| formula | space group | case | functional | remark | result |
|---|---|---|---|---|---|
| α-cristobalite SiO2(101) with 4.9 single silanols per nm² | - | reaction O-Mn(C5H5)* + H2S → O-Mn(SH)* + CpH (co-reactant's ligand exchange; following O-H* + MnCp2 → O-Mn(C5H5)* + CpH; the grafted Mn is bonded to one O and one OH of the surface), 1.63 nm² cell | ωB97M-V//r²SCAN+rVV10 | not checked against measurements; the reference surface isn't in its lowest form; the reference surface relaxed to a lower form | adsorption energy before reaction (negative if bound) -0.53 eV; reaction energy (from the separated reactants to the separated products) -0.06 eV; reaction energy (from the separated reactants to the adsorbed products, before desorption) -0.87 eV; desorption energy of the gaseous product 0.81 eV |
| TaSi<sub>2</sub> (tantalum disilicide) | P6<sub>2</sub>22 | interstitial hydrogen (H<sub>i</sub>) diffusion, at the highest saddle for diffusion along [001], H next to 2 Si and 1 Ta | r²SCAN | rough, from a coarse k-mesh | relaxation volume 3.8 Å³ |
| amorphous In-Zn oxide (In:Zn = 1:1) | - | interstitial H (charge 0; as H on metal; nearest metals Zn at 1.7 Å, Zn at 1.8 Å, In at 2.4 Å, Zn at 3.2 Å and In at 3.3 Å) | HSE06 | not checked against measurements; a learned potential made the glass; the structure isn't a minimum in HSE06 | energy relative to the mean of the two neighbouring charge states (positive if this form is never stable, counting only the hydride at -1) 2.52 eV |
| a-Ga-Zn-O (cation ratio Ga:Zn = 5:1) | - | Zn atom (neighbours O at 2.02, 2.03, 2.04, 2.07 and 2.16 Å; nearest metal Ga at 2.92 Å), defect-free, quenched sample 7 | r²SCAN ΔSCF | not checked against measurements; a learned potential made the glass | core-level Zn 2p binding-energy shift (relative to its element's mean in the defect-free film) 0.00 eV |
| pristine Mo(110) | - | surface Mo atom (bonded to H and 10 Mo, and to C and Ru of the adsorbate; 0.1 Å above the adsorbate-free surface's top heavy atom) beside intact adsorbed (benzene)(1,3-cyclohexadiene)ruthenium, coverage 0.89 per nm² | r²SCAN ΔSCF on r²SCAN+rVV10 geometries | its lab check passed, but had no case like this; partly dissociated, with a bond stretched by over 18% | core-level Mo 3d5/2 binding energy (from the Fermi level, calibrated to one measured line) 227.79 eV; core-level Mo 3d5/2 binding-energy shift (relative to the substrate's own line) -0.11 eV; initial-state part of the Mo 3d5/2 shift (relative to the substrate's own line) 0.03 eV; final-state (screening) part of the Mo 3d5/2 shift (relative to the substrate's own line) -0.14 eV |
| a-Si<sub>2</sub>N<sub>2</sub>O (1.7 NH<sub>2</sub> nm⁻², 3.4 OH nm⁻², 3.4 NH nm⁻²) | - | etch step (*O)Si(OH)3 + H2O(g) + H2O(g) → *OH + H2O(g) + Si(OH)4(g) (H2O breaking the last Si-O back bond, with a second H2O as the proton's relay; once the site has reacted with 2 H2O), at the Si that starts bonded to O at 1.62, O at 1.62, O at 1.63 and O at 1.63 Å, whose 1.62 Å bond breaks, 1.18 nm² cell | HSE06-D3(BJ)//r²SCAN+rVV10 | one patch of a glass that a learned potential made; one site of one small amorphous model; the surface is metastable, as it has a lower form | calculated gap of the thin slab with its surface states (before the step) 5.28 eV; highest occupied level of the slab (before the step, relative to vacuum) -6.52 eV; lowest unoccupied level of the slab (before the step, relative to vacuum) -1.23 eV; calculated gap of the thin slab with its surface states (at the transition state) 5.21 eV |
| plasma-free ALD of Rh on Rh(211) with (ethylcyclopentadienyl)(1,3-cyclohexadiene)Rh(I) dosed first and O<sub>2</sub> second | - | doses: 10 Pa for 2 s then 100 Pa for 10 s, with 5 s purges, chd: 1,3-cyclohexadiene | a mean-field microkinetic model on optB88-vdW//rev-vdW-DF2 (worse than guessing on published processes) | this model missed its lab check; every site acts as a step edge in the model; the precursor already loosens a ligand as it lands; the model has no sink for the precursor's carbon, so any that stays limits growth; crowding rests on a rough rule; saturation is unsure, as dense layers rebuild the surface | lowest temperature of the ALD window (scanned from 50 to 400 °C) 175 °C |
| wurtzite GaN | P63mc | P on N's site next to interstitial Ga, charge +1, C1 symmetry | HSE06 at r²SCAN's lattice | - | mean distance from P to 5 Ga neighbours (for the defect's P) 2.283 Å |
| clean Si(001)-(2×1) surface | - | band of the rock of SnH3 bonded to Ge (2 modes per cell) at the reacting site after the step SnH4(g) → SnH3* + H* (at neighbouring atoms of two dimers in one row (bare Ge and bare Ge)), 2.4 nm² cell | PBEsol | not checked against measurements; the product may have lower forms | infrared intensity (per cell, field normal to the surface) 0.5 km/mol |
| pre-reactive complex in the gas-phase reaction of Ga(CH₃)₃ with (CH₃)₂NNH₂ forming Ga(CH₃N(CH₃)NH)(CH₃)₂ and CH₄ | - | S = 0 | ωB97X-D3(BJ) | - | H-C distance (bond that the reaction forms) 2.52 Å; H-C Mayer bond order (bond that the reaction forms) 0.03 |
| the reaction Nb(CH3)3Cl2* → Nb(CH3)3Cl* + Cl* on Si-terminated NbSi2(10-12) precovered with 7.8 Cl per nm² | - | 1.53 nm² cell | optB88-vdW//rev-vdW-DF2 | the same calculation in rev-vdW-DF2 missed its lab check on clean surfaces' barriers; the layer has a lower arrangement that the search missed; the surface itself rearranges; the layer rearranges into a higher form than its reference, and a lower one may exist | energy of the transition state relative to the gas-phase reactant 2.91 eV |
| 2H-MoSe2 (P63/mmc) with C on 2.08% of the Se sites (6.7×10²⁰ cm⁻³) | - | bulk layered crystal, periodic array of neutral dopants, at the undoped r2SCAN+rVV10 lattice, no spin-orbit coupling | r²SCAN on r²SCAN+rVV10 geometries | not checked against measurements | shift on doping of the lowest level into which the valence band edge splits -0.141 eV; spectral weight of the lowest level into which the valence band edge splits 79 %; shift on doping of the second-lowest level into which the valence band edge splits 0.589 eV; spectral weight of the second-lowest level into which the valence band edge splits 15 % |
| a-Ga-Zn-O (cation ratio Ga:Zn = 1:5) | - | O atom (of a hydroxyl; neighbours Zn at 1.92 Å (which has 4 O), Zn at 1.95 Å (4 O); H at 0.991 Å; 0.99 Å from the defect) at interstitial H (charge +1; as a hydroxyl; nearest metals Zn at 2.5 Å, Zn at 2.5 Å, Zn at 2.6 Å, Zn at 2.8 Å and Zn at 2.9 Å), 1 eV broadening, energy scale calibrated to ZnO's measured peak | r²SCAN with half a core hole | such values missed their lab check; a learned potential made the glass; includes a lasting rearrangement of the glass | onset of the O K-edge absorption (where the cross-section reaches 0.25 Mb) 533.21 eV; centroid of the O K-edge absorption (over 528 to 548 eV) 540.13 eV; peak energy of the O K-edge absorption (1st of 2 peaks) 535.0 eV; peak energy of the O K-edge absorption (2nd of 2 peaks) 539.8 eV |
| a-In-Ga-O (cation ratio In:Ga = 3:1) | - | In atom (neighbours O at 2.11, 2.14, 2.16 and 2.21 Å; nearest metal In at 2.90 Å; 2.14 Å from the defect) with the most spin in its sphere at an O vacancy with one H 3.4 Å away (charge 0; as H on metal; the missing O was bonded to 2 In and 1 Ga; the metals nearest to the vacant site are In at 2.0 Å, In at 2.1 Å, In at 3.4 Å, In at 3.5 Å and In at 3.7 Å) | r²SCAN | a learned potential made the glass; this form is never the stable one in HSE06 | net s spin on the atom (in its PAW sphere) 0.083 electrons; net p spin on the atom (in its PAW sphere) 0.063 electrons; net d spin on the atom (in its PAW sphere) 0.009 electrons |
| TiCpCl3 adsorbed on Al-terminated Al3Ti(110) precovered with 8.6 Cl per nm² | - | 1.4 nm² cell | rev-vdW-DF2 | this method missed its lab check on clean surfaces; the surface itself rearranges; an adsorbed state may be short-lived; may include a further rebuilding of the surface; the layer is metastable; it binds differently on the clean surface | change in adsorption energy from the clean surface (positive if weaker) 0.37 eV |
| a-Ga-Zn-O (cation ratio Ga:Zn = 1:2) | - | O atom (bonded to 1 Ga and 3 Zn at 1.86 to 2.11 Å), defect-free, quenched sample 3 | LAK on r²SCAN geometries | such values missed their lab check; a learned potential made the glass; the sign means little, as η is near 1 | quadrupole coupling C_Q of ¹⁷O -3.19 MHz |
| the first transition state in the aqueous cleavage of the Ge-Si bond of GeH(OH)2-SiH3 (a cluster model of SiGe) by OH⁻ with N(CH3)4⁺ | - | 3 further explicit waters, etchant at 1 mol/L, its parts already together, associative path; at this point: Ge-O forms and 2 H transfers | B3LYP-D4/C-PCM | - | Ge-Si distance (bond to the leaving group) 2.380 Å; magnitude of the imaginary frequency 875 cm-1; Ge-O distance (forming bond) 2.462 Å; angle between the forming bond and the bond to the leaving group 78 degrees |
| tmeda adsorbed on Al-terminated NiAl(100) | - | tmeda: tetramethylethylenediamine | r²SCAN+rVV10//rev-vdW-DF2 | the same calculation in rev-vdW-DF2 missed its lab check | adsorption energy (negative if bound) -1.89 eV; formation energy (against CH4(g), NH3(g) and H2(g)) 4.60 eV |
| C occupying an interstitial site under the Si-terminated (021) face of C49-TiSi<sub>2</sub> | - | axes a < c < b, 1.2 C atoms/nm², most stable site 2.37 to 4.73 Å deep | BEEF-vdW on rescaled rev-vdW-DF2 geometries | the same calculation in rev-vdW-DF2 missed its lab check on pure metals; the real surface would probably be partly covered by its own adatoms | absorption energy (C taken from gaseous CH4 minus 2 H2, negative if exothermic) 3.24 eV; energy relative to C on the surface 1.87 eV |
| fluorinated rutile SnO<sub>2</sub>(110) (9.3 F/nm²) | - | reaction Sn* + 4 F* + N2H4(g) → Sn vacancy + SnF4(N2H4)(g) at a top Sn atom (originally bonded to 5 O and 1 F), 1.29 nm² cell | r²SCAN+rVV10 | not checked against measurements; sensitive to the slab's thickness | overall reaction energy per atom removed 4.48 eV |
| Pd<sub>2</sub>Si (palladium silicide) | P-62m | germanium at an interstitial site | r²SCAN | not checked against measurements | solution energy (against bulk Ge) 0.37 eV |
| SiH<sub>2</sub>Br<sub>2</sub>(ads) on Mo<sub>5</sub>Si<sub>3</sub>(110) with Si termination | - | - | optB88-vdW//rev-vdW-DF2 | the same calculation in rev-vdW-DF2 missed its lab check on binding energies | harmonic free energy of adsorption at 10 Pa (200 °C) -0.13 eV; harmonic free energy of adsorption at 10 Pa (300 °C) 0.13 eV; harmonic free energy of adsorption at 10 Pa (400 °C) 0.39 eV |
| boron substituting for silicon with added hydrogen close to the interface between Si<sub>3</sub>N<sub>4</sub> and Si(001) | - | 0.7 Å into the Si from interface 1 | HSE06 | one site in one model; includes a wider rearrangement of the stack; not checked against measurements | binding energy (positive if bound) relative to interstitial H 8.5 Å into the Si (Fermi level at the VBM of Si) 0.96 eV; binding energy (positive if bound) relative to interstitial H 8.5 Å into the Si (Fermi level at mid-gap of Si) 1.88 eV; binding energy (positive if bound) relative to interstitial H 8.5 Å into the Si (Fermi level at the CBM of Si) 1.34 eV |
| vacancy-compensated Sc-doped ZrO<sub>2</sub> in the antipolar Pbca structure, 12.5% Sc on cation sites, 3.12% V_O on O sites | - | clamped to the polar phase's (111) plane at +2% biaxial strain, in its own lowest orientation, one quasi-random Zr28Sc4O62 cell | HSE06 on r²SCAN+rVV10 geometries | not checked against measurements | calculated band gap (counting any defect levels) 5.22 eV |
| Au | Fm-3m | Zr on Au's site at the coherent twin boundary on (111) | PBEsol on rescaled r²SCAN geometries (VASP) | not checked against measurements | segregation energy (on the site nearest the fault plane, negative if bound) 0.042 eV; segregation energy (on the lowest site near the fault, negative if bound) -0.001 eV |
| Mg3CdTe4 | P-43m | interstitial P, an ordered alloy | HSE06 | a lower state may be missing; a charge may not be stable; this method missed its lab check on levels | emission width at 300 K (electron capture at charge 0) 0.33 eV |
| the reaction Mo(CO)6* → Mo(CO)5* + CO* on Si-terminated tetragonal MoSi2(112) precovered with 4.8 CH3 per nm² | - | 1.65 nm² cell | harmonic transition-state theory on rev-vdW-DF2 | this method missed its lab check on clean surfaces' barriers; the surface itself rearranges; the layer rearranges into a higher form than its reference, and a lower one may exist; may be too fast, as any rise to the separated fragments isn't counted | log10 of the forward rate constant in s⁻¹ (200 °C) -18.8; log10 of the forward rate constant in s⁻¹ (300 °C) -13.6; log10 of the forward rate constant in s⁻¹ (400 °C) -10.0; log10 of the reaction probability per collision from the gas (300 °C, if the layer doesn't block it) -27.8 |
| surface-hydroxylated m-ZrO<sub>2</sub>(-111) (4.5 OH_br/nm²) | - | O atom (bonded to C and Si, and to Zr of the surface) of intact adsorbed SiMe3(OMe), coverage 0.75 per nm² | PBEsol ΔSCF on r²SCAN+rVV10 geometries | its lab check passed, but had no case like this; a bond of the surface opens | core-level O 1s binding energy (from the vacuum level of the adsorbate-free surface, calibrated to one measured line) 537.57 eV; core-level O 1s binding-energy shift (relative to the substrate's own line) 2.74 eV |
| In-Ga-Zn oxide (amorphous, 3:2:1 metal atomic ratio) | - | Ga atom (neighbours O at 1.83, 1.83, 1.86 and 1.92 Å; nearest metal Zn at 2.90 Å; 2.47 Å from the defect) at interstitial H (charge +1; as a hydroxyl; nearest metals Ga at 2.5 Å, In at 2.6 Å, Ga at 2.6 Å, In at 2.7 Å and In at 2.8 Å) | LAK on r²SCAN geometries | such values missed their lab check; a learned potential made the glass | quadrupole coupling C_Q of ⁷¹Ga 20.4 MHz; field-gradient asymmetry η 0.50 |
| Pt adatom on a pseudomorphic monolayer of Ru on Pt(111) | - | - | RPBE | the same calculation in r2SCAN+rVV10 missed its lab check on metal adatoms; the added element's arrangement is assumed | adsorption energy from the free atom (negative if bound) -5.384 eV |
| In-Ga-Zn oxide (amorphous, 2:1:2 metal atomic ratio) | - | O atom (bonded to 1 In and 3 Zn; 2.91 Å from the defect) at interstitial H (charge -1; as H on metal; nearest metals Zn at 1.7 Å, Zn at 1.7 Å, In at 3.2 Å, In at 3.2 Å and Zn at 3.5 Å) | HSE06 on r²SCAN geometries | such values missed their lab check; a learned potential made the glass; usually not the lowest form at this charge | quadrupole coupling C_Q of ¹⁷O -3.04 MHz |
| aqueous-phase reaction of HF<sub>2</sub>⁻ and NH<sub>4</sub>⁺ with the silicon cluster model SiH(OH)<sub>2</sub>-SiH<sub>3</sub> that breaks the Si–Si bond | - | 3 further explicit waters, etchant at 1 mol/L, its parts already together, associative path | B3LYP-D4/C-PCM | this method missed its lab check | Gibbs energy rise at 25 °C (between the two points that set ωB97M-V's barrier) 74.1 kJ/mol |